| Formula | Symmetry | Case | Method | Result |
|---|---|---|---|---|
| InGaZnO4 | P2/m | N on O's site next to Zn on Ga's site, Ga and Zn ordered in rows, charge +3, spin 1/2, on the O site with 1 Ga and 3 In at a mean 2.15 Å, about C1 symmetry, nucleus: Zn with 4 O at 1.88 to 2.07 Å, part of the defect, 2.74 Å from the atom with the most spin | hybrid DFT (HSE06) | quadrupole coupling eQVzz/h of ⁶⁷Zn -30.3 MHz; field-gradient asymmetry η 0.46; net spin on the atom (in its Voronoi cell) 0.003 electrons; net s spin on the atom (in its PAW sphere) 0.001 electrons; net d spin on the atom (in its PAW sphere) 0.002 electrons |
| wurtzite ZnO | - | V(O)–V(Zn) pair, charge +2, spin 1, about Cs symmetry, nucleus: Zn with 4 O at 1.94 to 2.01 Å, 2.01 Å from the atom with the most spin, mean of 2 alike, the lower in isotropic coupling's size of 2 such | hybrid DFT (HSE06) | quadrupole coupling eQVzz/h of ⁶⁷Zn 17.3 MHz; field-gradient asymmetry η 0.32; net spin on the atom (in its Voronoi cell) 0.005 electrons; net s spin on the atom (in its PAW sphere) -0.005 electrons; net p spin on the atom (in its PAW sphere) -0.006 electrons; net d spin on the atom (in its PAW sphere) 0.017 electrons |